## bare Cu(111), reaction Ru(EtCp)2 → C14H17Ru* + H* (by C-H scission; Ru(EtCp)2 = bis(ethylcyclopentadienyl)ruthenium) at a full inhibitor layer of 1-octanethiol (bound by OctSH → C8H17S* + ½ H2; 6.1 per nm²), 1.48 nm² cell, gas at 10 Pa
transition-state theory on rev-vdW-DF2//r2SCAN+rVV10 results
remark: not checked against measurements; a structure isn't fully relaxed; a surface atom is drawn up, over an unknown barrier; from a constrained structure, not a true saddle; with estimated vibrations
log10 of the rate constant from the adsorbed state in s⁻¹ at 250 °C: -76.9

## wurtzite-type Al0.67Sc0.33N with boron substituted on 8.33% of the cation sites, zero stress, one Al28Sc16B4N48 special quasirandom structure (SQS)
HSE06 results
remark: the same calculation in r2SCAN+rVV10 missed its lab check
kt^2: 14.6 %

## hydrogen at the coincidence-lattice interface between the (111) face of Rh and the (0001) face of Ti, Γ = 1/1.00 atoms/nm², 16:13 interface supercell, twisted by 13.9°, Ti lattice strained 1.6% and 1.6%
r2SCAN results
remark: not checked against measurements; an idealized interface, with no sites tried inside the Ti; the conductor would break within itself first
energy to move a solute from an interstitial site in bulk Rh to the Rh fracture surface (negative if bound): -0.87 eV

## aluminum nitride AlN, Pt at the Al position (Pt_Al), lowest formation energy configuration for each q
DD-r2SCAN results
remark: not checked against measurements
algebraically smallest eigenvalue of Pij, the elastic dipole tensor, in the -1 charge state with EF at the valence-band edge (positive if the crystal expands): 5.7 eV
elastic dipole P_mid (intermediate eigenvalue, positive for outward expansion of the crystal), charge -1, EF = VBM: 13.8 eV
most positive principal value of the elastic dipole tensor for charge state -1, Fermi level pinned at the VBM (positive for an expansive defect): 19.0 eV

## amorphous InGaZnO4 (cooled at 3 K/ps), Ga atom (bonded to 4 O at 1.83 to 1.88 Å) (the lower in coupling of 2 such), defect-free, quenched sample 7
r2SCAN with semicore states results
remark: such values missed their lab check; a learned potential made the glass
quadrupole interaction constant C_Q of the ⁷¹Ga nucleus: -6.4 MHz

## a-InGaZnO (In:Ga:Zn = 1:3:6), Zn atom (bonded to 3 O; to 4 O without the defect; 2.37 Å from the defect) at an O vacancy holding one H (charge +1; as H on metal; the missing O was bonded to 1 In, 1 Ga and 2 Zn; nearest metals Ga at 1.9 Å, Zn at 2.0 Å, Zn at 2.4 Å, In at 2.8 Å and Zn at 3.6 Å)
HSE06 on r2SCAN geometries results
remark: such values missed their lab check; a learned potential made the glass
C_Q(⁶⁷Zn): 53.9 MHz

## wurtzite AlN with B on 12.5% of the cation sites and La on 12.5% of the cation sites, stress-free, one quasi-random Al36B6La6N48 cell, single domain
PBEsol results
remark: not checked against measurements
elastic stiffness constant C11: 202 GPa
elastic stiffness constant C12: 88 GPa
elastic stiffness constant C13: 105 GPa
elastic stiffness constant C33: 267 GPa
elastic stiffness constant C44: 72 GPa

## P42/nmc-phase ZrO2 whose cation sites are 6.25% Gd and whose anion sites are 3.12% F, zero stress, one Zr30Gd2O62F2 special quasirandom structure (SQS)
LDA results
remark: not checked against measurements
tr(ε∞)/3: 5.46

## an O vacancy in amorphous In-Ga-Zn oxide (In:Ga:Zn = 2:3:1)
r2SCAN results
remark: a learned potential made the glass; not checked against measurements; the RPA puts such levels lower in energy; some of its traps are shallow in r2SCAN, and may ionise in a larger cell
site-to-site variation (standard deviation) of the +2/0 defect level: 0.40 eV
site-to-site variation (standard deviation) of the +2/0 level, after any energetically favourable hop at each charge: 0.32 eV
standard deviation over sites of the +2/0 transition level, both charges at one site: 0.35 eV

## amorphous SiO2 with 4.1 OH per 100 Å² of surface, MoOCl4 adsorbed on a full inhibitor layer of bis(dimethylamino)dimethylsilane (bound by SiMe2(NMe2)2 + H* → SiC4H12N* + C2H7N; 2.1 per nm²), less one molecule per cell,, 1.45 nm² supercell
transition-state theory on r2SCAN+rVV10 results
remark: not checked against measurements; one patch of a glass that a learned potential made; the adsorbed precursor is ionized, so this holds only at about one per cell; the reference layer relaxed to a lower form; the slab has a lower form; with estimated vibrations
Arrhenius parameter Ea of molecular desorption at 400 °C: 0.63 eV
log10 of the desorption prefactor of the molecularly adsorbed species in s⁻¹ at 400 °C: 16.6
log10[k_des,mol (s⁻¹)] at 250 °C: 10.5
log10[k_des,mol (s⁻¹)] at 400 °C: 11.8
log10[k_des,mol (s⁻¹)] at 550 °C: 12.7

## the aqueous reaction H2O2 + Si(OH)3(OGe(OH)3) → Ge(OH)3(OOH) + Si(OH)4, undissociated molecules at 1 mol/L in pure water, no explicit solvent
r2SCAN-D4/SMD//B3LYP-D4 results
remark: checked against only a few measurements
reaction Gibbs energy ΔrG at 25 °C: 13.1 kJ/mol

## monoclinic HfO2 [P21/c], Sc on Hf's site next to interstitial H, net spin 1 μB at charge -1 and 0 μB at charge -2
HSE06 results
remark: one charge is never the lowest (negative U); the pair isn't bound at some charges; such energies were too low in their lab check
vertical photoionization energy for electron emission from charge state -2: 4.47 eV

## wurtzite-type AlN with lutetium substituted on 33.3% of the cation sites, (0001) film, -3% biaxial strain, one Al32Lu16N48 SQS
HSE06 on r2SCAN+rVV10 geometries results
remark: this method missed its lab check
computed band gap (counting any defect levels): 4.44 eV

## gaseous IrF3(NH2)⁻, triplet, anion of: amidotrifluoroiridium
ωB97X-D3(BJ) results
shortest Ir–F bond length (central atom to ligand): 1.935 angstrom
longest Ir–F distance from the central atom to a ligand: 1.970 angstrom
interatomic distance d(Ir-N): 1.903 angstrom
smallest F–Ir–F bond angle: 90 deg
largest fluorine–iridium–fluorine bond angle: 179 deg
narrowest F–Ir–N angle: 90 deg

## Rh(211) with adsorbed BHCl2
RPBE//rev-vdW-DF2 results
remark: the same calculation in rev-vdW-DF2 missed its lab check on binding energies; some starts fell apart, so it may be short-lived
adsorption free energy in the harmonic approximation at 200 °C and 10 Pa: 0.15 eV
adsorption free energy in the harmonic approximation at 300 °C and 10 Pa: 0.40 eV
adsorption free energy in the harmonic approximation at 400 °C and 10 Pa: 0.66 eV

## aqueous oxidation of the Si-Si bond of Si(SiH3)(OH)2-SiH3 (a cluster model of silicon) by peracetic acid with HF, nonconcerted oxidation, 3 additional explicit H₂O, 1 M preformed etchant complex
ωB97M-V/SMD//B3LYP-D4 results
remark: this method missed its lab check
Δ‡G at 25 °C (greatest increase from the reactants or any preceding local minimum): 79.2 kJ/mol
base-10 logarithm of the per-bond Eyring rate in s⁻¹ at 25 °C and a pre-associated etchant concentration of 1 mol L⁻¹: -1.1

## gaseous 1-dimethylamino-2-propanol (Hdmap), C atom (bonded to 2 H, N and C), one molecule in free space
PBEsol ΔSCF on r2SCAN+rVV10 geometries results
C 1s photoelectron peak position on a vacuum-referenced binding-energy scale calibrated with one experimental line: 291.27 eV
C 1s CLS relative to C coordinated to 4 H in an isolated CH4 molecule: 0.43 eV

## a-Ga2O3, O atom (bonded to 3 Ga at 1.84 to 1.90 Å) (the lower in coupling of 2 such), defect-free, melt-quenched sample 1
r2SCAN results
remark: such values missed their lab check; a learned potential made the glass
¹⁷O NMR quadrupolar coupling parameter C_Q: 3.67 MHz
electric field gradient asymmetry parameter: 0.45

## gaseous TiOF2, name: difluorooxotitanium
ωB97X-D3(BJ) results
harmonic wave number ν̃ of vibration 1 of 6 in order of increasing energy: 57 1/cm
harmonic wave number ν̃ of vibration 2 of 6 in order of increasing energy: 202 1/cm
harmonic wave number ν̃ of vibration 3 of 6 in order of increasing energy: 278 1/cm
harmonic wave number ν̃ of vibration 4 of 6 in order of increasing energy: 673 1/cm
harmonic wave number ν̃ of vibration 5 of 6 in order of increasing energy: 785 1/cm
harmonic wave number ν̃ of vibration 6 of 6 in order of increasing energy: 1129 1/cm

## reaction AsH2(NCO)(g) + e⁻ → AsH2⁻(g) + NCO(g)
B2GP-PLYP-D3(BJ)//ωB97X-D3(BJ) results
remark: not checked against measurements
reaction threshold energy from thermochemistry at 0 K: 2.14 eV

## a-InGaZnO (In:Ga:Zn = 5:1:6), O atom (bonded to 1 In, 1 Ga and 2 Zn; 2.42 Å from the defect) at an O vacancy (charge +2; the missing O was bonded to 2 In and 2 Zn; nearest metals Zn at 2.3 Å, In at 2.4 Å, Zn at 2.5 Å, In at 2.6 Å and Zn at 3.0 Å)
HSE06 on r2SCAN geometries results
remark: such values missed their lab check; a learned potential made the glass; the sign means little, as η is near 1
¹⁷O NMR quadrupolar coupling parameter C_Q: -2.64 MHz

## initially clean NiSi(010) (Pnma setting, b the shortest axis) after adsorption of 0.9 F/nm², reaction F(g) → F(surface), 1.13 nm² surface cell
RPBE//r2SCAN+rVV10 results
remark: not checked against measurements; a rebuilt layer, which a real surface needn't reach; the starting surface has a lower form
integral reaction energy at this coverage, averaged from zero coverage: -5.14 eV

## hexagonal wurtzite ZnO, (0001) film, -2% epitaxial strain
r2SCAN results
remark: the same calculation in HSE06 missed its lab check
computed band gap: 1.23 eV

## orthorhombic tantalum ruthenium phosphide TaRuP [Pnma, No. 62], DFT-r2SCAN optimised structure, b0 < a0 < c0
r2SCAN + SOC results
mean Fermi velocity vF: 3.24 ×10⁵ m/s

## β-Si3N4(0001) with 6.0 NH2 and 6.0 NH per nm², F atom (in F5Mo; bonded to Mo; 2.1 Å above the adsorbate-free surface's top heavy atom; one of 4 alike) of reacted MoF6 (split into F5H2MoN (with NH2 from the slab, with no bond to the surface) and F (on Si)), coverage 0.67 per nm²
r2SCAN ΔSCF on r2SCAN+rVV10 geometries results
remark: not checked against measurements; other products may be lower; less sure, as electrons probably drifted into a level that the hole pulls down
chemical shift ΔEb of the fluorine 1s binding energy relative to fluorine bonded to molybdenum in MoF6 vapour: -4.16 eV
final-state component ΔE_final of the F 1s shift from F bonded to Mo in MoF6 gas: -1.35 eV

## an isolated pair of neutral I and Os atoms, lowest electronic state found, relative to the separate atoms
scalar-relativistic r2SCAN results
remark: not checked against measurements; lacks spin-orbit coupling, which matters here
pair potential V(r) at r = 2 Å: 0.401 eV
pair potential V(r) at r = 2.2 Å: -2.086 eV
pair potential V(r) at r = 2.4 Å: -2.758 eV

## P_Rh in RhAl(110) (Al/Rh-terminated, site depth 0.2 Å), P moves off-site on relaxation
RPBE on rescaled rev-vdW-DF2 geometries results
remark: the same calculation in rev-vdW-DF2 missed its lab check on pure metals
P-on-Rh defect formation energy E_f (chemical potentials: gas-phase PH3 − 3/2 H2 for P, elemental solid for Rh): 1.70 eV
seg. energy (ref. like site at depth 4.3 Å, negative favors this site): -1.88 eV

## V adatom on free-standing 1H-WS2 monolayer with a W monovacancy, relaxed adsorbed position, 80 atoms per periodic cell of the sheet
HSE06+rVV10 on r2SCAN+rVV10 geometries results
highest occupied molecular orbital (HOMO) energy with respect to the vacuum on the atom's side of the sheet: -5.40 eV
lowest unoccupied level relative to vacuum on the atom side: -4.83 eV

## cubic O3Sc2 [Ia-3, No. 206], P at the O position (P_O)
DD-RSH-CAM results
remark: an unsure finite-size correction; the host's gap may be too wide; this method missed its lab check
(+/5+) transition level above the valence band: 3.61 eV
(+/5+) transition level below the conduction band: 3.67 eV

## monoclinic β-Ga2O3 (C2/m) with 8.33% of the Ga atoms replaced by W (3.2×10²¹ cm⁻³), dopants: neutral and periodic, site neighbors: 6 O, lattice: undoped r2SCAN, site symmetry: m, SOC: off
r2SCAN results
remark: not checked against measurements; dopant states pin the Fermi level, so the carrier count is an estimate
Fermi energy measured from the bottom of the conduction band for rigid filling of the undoped host bands with as many electrons: 0.375 eV
density of states at EF with the host bands unperturbed and EF shifted to give the same electron concentration: 7e+20 per eV per cm³

## rhombohedral lead zirconium titanium oxide Pb2ZrTiO6 [R3m, No. 160], H at the O position (H_O), Wyckoff position 9b, coordinated by 1 Ti and 1 Zr at 2.05 Å on average
DD-RSH-CAM results
remark: the carriers may be the host's own; a charge may not be stable; this method missed its lab check
minimum stable charge state: -1 e

## gas-phase reaction Al(EtCp)Cl2 → Al(CH3)Cl2 + cyclo[C(CH2)CHCHCHCH]
RPBE//PBE0-D3(BJ) results
remark: the same calculation in ωB97M-V missed its lab check on main-group barriers; a bond opens before this saddle, over an unknown barrier
ΔH‡ at 298 K for one step: 175.9 kJ/mol